DFT-r2SCAN run on orthorhombic Al6Mn, substitutional nickel impurity at the aluminum site (NiAl) (site 1 of 3), 1 in 24 finished: substitution energy = -0.22 eV
DFT-PBEsol run on PdCoSi (P4/nmm), substitutional gallium impurity at the silicon site (GaSi), 1 in 8 finished: substitution energy = 1.16 eV